Computed values

Task: estimate the PBEsol result for a Ga dopant on a Pb site (Ga_Pb) in orthorhombic PbO₂ in No. 62 (on 1 of 8 sublattice sites).
Answer: ΔE_sub -0.17 eV

Q: What does HSE12s give for a (11-20)-oriented film of LaFe₂Si (~8 Å thick, indexed on the ordered crystal's axes) (remark: doubtful)?
A: The work function φ is 3.45 eV.

Task: estimate the HSE06 result for the orthorhombic SrSnS₂ (010) surface in No. 31 (11.8 Å thick film).
Answer: calculated lowest direct bandgap 1.000 eV

Task: estimate the HSE06 result for a vanadium dopant on a Ti site in hexagonal Ti₂Nb₃Ge₃ in No. 193 (on 1 of 8 sublattice sites) (remark: doubtful: the cells may differ in a second way, such as a distortion that only some of them made, so their differences needn't come from the stated change).
Answer: D(E) averaged from about 0.4 eV below to about 0.4 eV above EF 0.540 states/eV per atom

Task: estimate the PBEsol result for tetragonal VCr₂Mn in No. 139.
Answer: lattice parameter a 3.996 angstrom, c-axis lattice parameter 11.32 angstrom, density 7.713 g/cm^3, mean nearest-neighbour (NN) spacing 2.441 angstrom and closest atom–atom distance 2.441 angstrom

Q: What does LDA give for a Ga dopant on an Al site (Ga_Al) (4-fold site) in tetragonal Sr₂Pt₄CuAl₃ in No. 115 (on 1 of 12 sublattice sites) (remark: doubtful: it includes the strain energy of another functional's geometry)?
A: The ΔE_sub is 0.26 eV.

Q: What does PET-MAD-S 1.6 (machine-learned potential) give for neutral antisite Ta on the Pt sublattice (Ta_Pt) (next to 3 S and 3 Se) in trigonal TaPt₂S₂Se₄ in No. 156 (relative to the pure elements, supercell of 36 atoms) (remark: doubtful: it includes the strain energy of another functional's geometry)?
A: The E_f is -1.17 eV.

Task: estimate the r2SCAN result for Sc substituting for Cd in CdAs2 in I4122 (1 in 8).
Answer: lattice parameter a 8.049 angstrom, c-axis lattice parameter 4.711 angstrom, average distance from the dopant site to its 4 nearest neighbors 2.712 angstrom and per-atom volume change ΔV/V0 0.020 %

Task: estimate the SevenNet-0 (machine-learned potential) result for CaRuO3 in Pnma.
Answer: ΔHf -1.84 eV atom⁻¹

Task: estimate the BEEF-vdW result for an Ag dopant on a Pd site (Ag_Pd) (next to 4 Hf and 8 Pd) in tetragonal HfPd₆Al in No. 123 (on 1 of 24 sublattice sites) (remark: doubtful).
Answer: D(E) averaged from about 0.4 eV below to about 0.4 eV above EF 0.361 states/eV per atom

Q: What does r2SCAN give for the tetragonal MgY₂Sc (110) surface in No. 123 (9.9 Å thick film)?
A: The mean nearest-neighbour (NN) spacing is 3.200 angstrom, the height difference between the highest and lowest nuclei in the film is 7.583 angstrom and the closest atom–atom distance is 3.160 angstrom.

Task: estimate the r2SCAN result for neutral antisite Al on the Pd sublattice (Al_Pd) in hexagonal HfPdNiAl in No. 187 (32 atoms/cell).
Answer: mean outward displacement of first-shell atoms from the defect site 0.013 angstrom and greatest distance moved by any host atom 0.205 angstrom

Task: estimate the PBEsol result for monoclinic Ba₂Ge₂AsP₃ in No. 5.
Answer: calculated E_gap 0.24 eV

Q: What does LDA give for the (10-10) surface of Sc3Pt2 in P-3m1 (7.9 Å film)?
A: The calculated E_gap is 0.00 eV.

Q: What does vdW-DF-C09 give for a Ta dopant on an Y site (Ta_Y) (next to 10 Ga and 3 Ni) in orthorhombic Y₂RuNiGa₄ in No. 38 (on 1 of 8 sublattice sites) (remark: doubtful: it includes the strain energy of another functional's geometry)?
A: The ΔE_sub is 1.87 eV.

Task: estimate the vdW-DF2 result for Lu substituting for Ti in TiS3 in P21/m (1 in 8) (remark: doubtful: it includes the strain energy of another functional's geometry).
Answer: ΔE_sub -0.45 eV